DFT results

Compound	Symmetry	Case	Theory	Remark	Result
L12 Fe3Ga	Pm-3m	Ru on the Ga site (Ru_Ga), 1-in-8 replacement	PBEsol+DMFT	-	largest lasting moment of a d shell in the paramagnet 1.827 μB; largest instantaneous moment of a d shell 2.349 μB
TaNi2Au	Fmmm	-	PBEsol+DMFT	-	largest lasting moment of a d shell in the paramagnet 0.114 μB; largest instantaneous moment of a d shell 1.028 μB; mass enhancement of the quasiparticles 1.242
Ir2Ni	Pnma	(001) facet, 11.8 Å thin film	DFT-HSE06	-	work function 5.15 eV
ordered SnAs0.8P0.2	I4/mmm	(100) facet, 8.0 Å thin film	HISS	doubtful	density of states within about 0.2 eV of the Fermi level 0.283 states/eV per atom
TiCoGe	-	(10-10) surface slab, roughly 10 angstroms thick, using the ordered phase's crystallographic axes	DFT-PBEsol	-	computed band gap 0.00 eV
SnGeO3	R-3	-	rVV10	-	computed smallest direct gap 2.813 eV
Zr2TiZn3	P4/mmm	(101) facet, 6.1 Å thin film	HISS	-	computed band gap 0.00 eV
Ti2In5	P4/mbm	Nb on the In site (Nb_In) (site 2 of 2), x_Nb = 10%	optB88-vdW	-	density of states within about 0.4 eV of the Fermi level 0.776 states/eV per atom
CoAl2	P4/mmm	neutral Al monovacancy (V_Al), 24-atom supercell, Al-rich conditions	MACE-MPA-0 (machine-learned potential)	-	formation energy 2.20 eV
NbMnIrAl	F-43m	Ga on the Al site (Ga_Al), x_Ga = 25%	rSCAN	doubtful: the average over energy may be far from the value at the Fermi level itself, and can even change the other way	density of states within about 0.4 eV of the Fermi level 0.134 states/eV per atom
barium gallate (BaGa2O4)	Ama2	Ge on the Ga site (Ge_Ga), 1-in-12 replacement	DFT-PBEsol	-	lattice constant a 8.828 Å; lattice constant b 9.302 Å; lattice constant c 5.353 Å; mean distance from the doped site to its 4 nearest neighbours 1.782 Å; change in volume per atom 0.623 %
Ba3Hf2ZrP6	C2/m	-	DFT-PBEsol	-	volume 23.6 Å³ per atom